DFT results

transition-state theory on HSE06-D3(BJ)//r2SCAN+rVV10 run on a-Si₃N₄ with an areal density of 4.3 per nm² for NH₂ and 4.3 per nm² for NH, reaction [C2H3O2]* + Hf(NMe2)4 → NMe2* + [C2H3O2]Hf(NMe2)3 (Hf(NMe2)4 = tetrakis(dimethylamido)hafnium) at a full inhibitor layer of acetic acid (bound by AcOH + NH2* → C2H3O2* + NH3; 4.3 per nm²), less one molecule per cell,, 1.16 nm² cell, gas at 10 Pa (remark: not checked against measurements; from a constrained structure, not a true saddle; its edge-sharing tetrahedra may be unusually reactive; one patch of a glass that a learned potential made; the slab has a lower form; with estimated vibrations) finished: log k (base 10, k in s⁻¹) for the surface reaction from the adsorbed state at 250 °C = -2.1
transition-state theory on ωB97M-V//r2SCAN+rVV10 run on amorphous SiO2 with 4.1 OH per nm², reaction [C2H3O2]* + HfCl4 → Cl* + [C2H3O2]HfCl3 at a full inhibitor layer of acetic acid (bound by AcOH + OH* → C2H3O2* + H2O; 3.4 per nm²), less one molecule per cell,, 1.45 nm² cell, gas at 10 Pa (remark: not checked against measurements; one patch of a glass that a learned potential made; the slab has a lower form; with estimated vibrations) finished: log k (base 10, k in s⁻¹) for the surface reaction from the adsorbed state at 250 °C = -0.8